Crystal  Case  Theory  Remark  Result
bare Ir(111)  C atom (bonded to 3 H and C; C-C 1.50 Å) of intact adsorbed acetylacetone (enol), coverage 0.98 per nm²  r2SCAN on r2SCAN+rVV10 geometries  -  Bader charge on C in the ground state -0.02 e; final-state partial charge on C from Bader analysis, including the charge of the core hole -1.12 e; Bader electrons gained by the adsorbate upon core-hole creation (overestimates the charge transfer) 0.55
the gas-phase dissociation Ru(dmbd)(CO) → Ru(dmbd) + CO  dmbd: 2,3-dimethylbutadiene  r2SCAN-D4//ωB97X-D3(BJ)  not checked against measurements  bond dissociation energy (BDE) at 0 K 2.63 eV
Si(100)-(2×1), with one H on each dimer atom  band of the Si-H stretch of SiH bonded to three Si (one mode per cell) at the reacting site after the step Si-H* + HfBr4 → Si-HfBr3* + HBr, 1.2 nm² cell  r2SCAN+rVV10  the product may have lower forms  harm. freq. 2180 cm⁻¹; Morse-corrected vibrational frequency 2101 cm⁻¹; harmonic frequency with H replaced by D 1567 cm⁻¹
first intermediate in the aqueous cleavage of the Si-N bond of Si(NHSiH3)2(OH)-NHSiH3 (a cluster model of silicon nitride) by HF with H3O⁺  3 further explicit waters, etchant at 1 mol/L, its parts already together, associative path; at this point: adduct  ωB97M-V/SMD//B3LYP-D4  -  Wiberg bond index of the Si–N bond to the leaving group 0.43; IAO atomic charge at the Si centre 1.78 e; IAO-derived partial atomic charge on the N being displaced -0.94 e; bond order (Wiberg) of the new Si–F linkage 0.45
CH3NH adsorbed on Si/Ti-terminated C54-TiSi2(131) (axes a < b < c)  -  optB88-vdW//rev-vdW-DF2  the same calculation in rev-vdW-DF2 missed its lab check  formation energy (gas-phase references: CH4, NH3, H2) -0.31 eV
gas-phase dissociative electron attachment e⁻ + iPrOH → OiPr⁻ + H  parent molecule: isopropanol  r2SCAN-D4//ωB97X-D3(BJ)  not checked against measurements  0 K thermochemical threshold energy 2.55 eV
first transition state in the aqueous cleavage of the Ti-N bond of Ti(OH)3-NH2 (a cluster model of the oxidised surface of a nitride of Ti) by H3PO4  3 further explicit waters, etchant at 1 mol/L, a path on which the metal first binds the new group; at this point: Ti-O forms  ωB97M-V/SMD//B3LYP-D4  -  Wiberg bond index of the Ti–N bond to the leaving group 0.41; IAO atomic charge at the Ti centre 1.41 e; IAO-derived partial atomic charge on the N being displaced -0.79 e; WBI(Ti–O, forming) 0.04
Ru(C5H7O2)3 adsorbed on H-modified Ru(0001) (7.5 H adatoms per nm²)  1.59 nm² cell, acac: acetylacetonate  rev-vdW-DF2  -  q_ads (Bader) -1.08 e; adsorption-induced work function change -1.41 eV; highest-frequency harmonic mode of the adsorbate 3112 cm⁻¹
surface-hydroxylated bixbyite In2O3(111) (3.4 × 10¹⁴ bridging OH/cm²) after HCl uptake of 3.4 × 10¹⁴ cm⁻²  surface unit cell of 1.78 nm²  r2SCAN+rVV10  a rebuilt layer, which a real surface needn't reach  avg. Bader partial charge prior to modification, surface O binding 1 added H -1.26 e; mean Bader charge of surface O bonded to 1 added H, after modification -1.25 e; d_bb(O–In), mean over intact back bonds, before modification, surface O bonded to 1 added H 2.178 Å; mean O–In back-bond length after modification, intact back bonds of surface O bonded to 1 added H 2.258 Å
single missing O atom in a stack of amorphous HfO2 between two TiN(001) electrodes with 5.2 further O atoms per nm²  8.0 angstrom from the electrode's outer atomic plane at interface no. 2, inside non-crystalline HfO2, bonding partners 4 Hf, 8.6×10¹³ per square centimetre  LAK  one site in one model; only metastable here  defect charge state in electronic equilibrium with the electrode 2 e; Bader electrons gained by the electrode from the defect 0.69
Al(acac)(CH3)2 adsorbed on Al-terminated RuAl(100)  acac: acetylacetonate  rev-vdW-DF2  this method missed its lab check on binding energies  harmonic-oscillator adsorption free energy at 10 Pa, 200 °C -1.07 eV; harmonic-oscillator adsorption free energy at 10 Pa, 300 °C -0.73 eV; harmonic-oscillator adsorption free energy at 10 Pa, 400 °C -0.40 eV
gas-phase ion-pair formation e⁻ + FeCpH(CO)2 → FeH(CO)2⁺ + Cp⁻ + e⁻  -  r2SCAN-D4//ωB97X-D3(BJ)  not checked against measurements; a ground state's spin is unsure; a structure keeps a stray imaginary mode  0 K thermochemical threshold energy 10.47 eV